Within DFT (r2SCAN), chalcopyrite AgGaTe<sub>2</sub> (+3% biaxial strain in the (110) plane) is found to have a lowest zone-centre optic mode frequency (negative when imaginary) of 31.83 cm^-1.
Within DFT (LDA), Na3ClF2 (space group P-3m1) is found to have a lowest zone-centre optic mode frequency (negative when imaginary) of 119.8 cm^-1.
MoSi2-type Au<sub>2</sub>Al (-1% biaxial strain in the (001) plane) was studied in MACE-MPA-0 (machine-learned potential), where its lowest zone-centre optic mode frequency (negative when imaginary) equals 82.15 cm^-1.
Ba2AuSb (space group Fm-3m) was studied in PET-OMat-S (machine-learned potential), where its lowest zone-centre optic mode frequency (negative when imaginary) equals 35.06 cm^-1.
Ta2NbC3 (space group Immm) was studied in DFT-PBEsol, where its lowest zone-centre optic mode frequency (negative when imaginary) equals 126.0 cm^-1, its λ<sub>e</sub>-ph equals 0.711 and its mean free path of electrons at 300 K equals 4.855 nm.
Within SevenNet-l3i5+D3(BJ) (machine-learned potential), Mg<sub>2</sub>CdTeO<sub>6</sub> (space group No. 146) is found to have a lowest zone-centre optic mode frequency (negative when imaginary) of 105.1 cm^-1.
Within MACE-MPA-0 (machine-learned potential), PtIr<sub>2</sub>Cu<sub>3</sub> (space group No. 187) (+0.75% biaxial strain in the (0001) plane) is found to have a lowest zone-centre optic mode frequency (negative when imaginary) of 43.09 cm^-1.
Mg2LaAg (space group F-43m) was studied in DFT (r2SCAN), where its lowest zone-centre optic mode frequency (negative when imaginary) equals 87.19 cm^-1.
Li<sub>2</sub>TlAsBr<sub>6</sub> (space group No. 148) was studied in DFT (r2SCAN), where its lowest zone-centre optic mode frequency (negative when imaginary) equals 30.62 cm^-1.
YLuV<sub>2</sub>Se<sub>8</sub> (space group No. 82) was studied in DFT-PBEsol, where its lowest zone-centre optic mode frequency (negative when imaginary) equals 28.05 cm^-1.
Within PET-OMat-S (machine-learned potential), La<sub>2</sub>Ir<sub>2</sub>Ni (space group No. 71) (+1.5% biaxial strain in the (001) plane) is found to have a lowest zone-centre optic mode frequency (negative when imaginary) of 60.51 cm^-1.
Within PET-OMat-S (machine-learned potential), CaLaGa<sub>4</sub> (space group No. 44) (remark: doubtful: it relaxed to a cell whose proportions differ from the given one's by over 8%) is found to have a lowest zone-centre optic mode frequency (negative when imaginary) of 79.57 cm^-1.